compound; symmetry; system; functional; surface energy averaged over both terminations [J m-2]; mean tensile surface stress averaged over in-plane directions [N/m]
tetragonal SrNiSi3(101) slab; I4mm; outermost layer a half-occupied layer of Sr, subsurface Si and Ni and, on the other side, outermost layer a half-occupied layer of Sr, subsurface Si and Si; r2SCAN; 1.08; 1.8
tetragonal lanthanum aluminum germanide(001) slab; I41md; outermost layer a half-occupied layer of La, subsurface Ge and, on the other side, outermost layer a half-occupied layer of La, subsurface Al; r2SCAN; 1.26; 1.0